Computed values

Compound, Method, Remark, Result
one V atom on free-standing pristine monolayer 1H-WS2, rev-vdW-DF2 on r2SCAN+rVV10 geometries, not checked against measurements; assumes that the spin changes freely, penetration barrier through the sheet from the landing site 2.79 eV
Pd on free-standing pristine 1L 1H-MoS₂ under +2% biaxial strain (tensile), r2SCAN+rVV10, not checked against measurements, penetration barrier through the sheet from the landing site 4.21 eV
Co adatom on free-standing graphene with a divacancy, r2SCAN+rVV10, not checked against measurements; leaving the opening costs more; this method shows no barrier at that structure, penetration barrier through the sheet from the landing site -0.03 eV
isolated Ti atom on substrate-free 1T-ZrS₂ single layer with a cross-layer S vacancy pair on nearest-neighbour top and bottom sites, RPBE on r2SCAN+rVV10 geometries, not checked against measurements; the empty opening is metastable, penetration barrier through the sheet from the landing site 1.66 eV; trans-sheet penetration energy barrier measured from the deepest adsorption or binding site 1.72 eV
one K atom on free-standing graphene with a trivacancy, r2SCAN+rVV10, not checked against measurements, penetration barrier through the sheet from the landing site 4.42 eV
"one Au atom on free-standing monolayer 1H-MoS2 with a 21.8° tilt boundary of pentagons and heptagons, with S-S bonds", RPBE on r2SCAN+rVV10 geometries, not checked against measurements; a trap on the path costs more to leave, penetration barrier through the sheet from the landing site 0.94 eV
isolated Bi atom on substrate-free 1T-SnS₂ single layer with a cross-layer S vacancy pair on nearest-neighbour top and bottom sites, r2SCAN+rVV10, not checked against measurements, penetration barrier through the sheet from the landing site 1.92 eV; trans-sheet penetration energy barrier measured from the deepest adsorption or binding site 2.07 eV
"one Ag atom on free-standing monolayer 1H-MoS2 with one S vacancy in the upper face, at 4% biaxial tension", HSE06+rVV10 on r2SCAN+rVV10 geometries, "not checked against measurements; from below, a trap on the path costs more to leave", "E_a for penetration of the sheet from above, from the landing site 3.26 eV; E_a for penetration of the sheet from below, from the landing site 2.09 eV"
"one Al atom on free-standing monolayer 1H-MoS2 with two S vacancies, one in each face and as close as they can be", r2SCAN+rVV10, not checked against measurements; assumes that the spin changes freely, penetration barrier through the sheet from the landing site 2.50 eV
one Au atom on free-standing monolayer 1H-WS2 with O in place of one S of the upper face, RPBE on r2SCAN+rVV10 geometries, not checked against measurements; a trap on the path costs more to leave, "E_a for penetration of the sheet from above, from the landing site 7.28 eV; E_a for penetration of the sheet from below, from the landing site 7.67 eV"
"free-standing h-BN monolayer with one B vacancy, the 3 atoms bordering it swapped for O, plus one Fe adatom", rev-vdW-DF2 on r2SCAN+rVV10 geometries, not checked against measurements; assumes that the spin changes freely, penetration barrier through the sheet from the landing site 1.62 eV
one Cs atom on free-standing monolayer 1H-MoS2 with O in place of one S of the upper face, RPBE on r2SCAN+rVV10 geometries, not checked against measurements, "E_a for penetration of the sheet from above, from the landing site 13.65 eV; E_a for penetration of the sheet from below, from the landing site 13.31 eV"
individual Na atom on a free-standing 1H-WS₂ membrane with a single-atom W vacancy, rev-vdW-DF2 on r2SCAN+rVV10 geometries, not checked against measurements; leaving the opening costs more, penetration barrier through the sheet from the landing site 1.17 eV
"one Zn atom on free-standing monolayer h-BN with a 21.8° tilt boundary of pentagons and heptagons, with B-B bonds", rev-vdW-DF2 on r2SCAN+rVV10 geometries, not checked against measurements, "E_a for penetration of the sheet from above, from the landing site 5.10 eV; E_a for penetration of the sheet from below, from the landing site 5.11 eV"
"free-standing h-BN monolayer with one B vacancy, the 3 atoms bordering it swapped for O, plus one Ti adatom", RPBE on r2SCAN+rVV10 geometries, not checked against measurements, penetration barrier through the sheet from the landing site 2.20 eV
lone hafnium adatom on suspended monolayer 1H-WS₂ with one W vacancy and its entire first S coordination shell of six atoms also vacant, r2SCAN+rVV10, not checked against measurements; the empty opening is metastable; leaving the opening costs more, penetration barrier through the sheet from the landing site 0.26 eV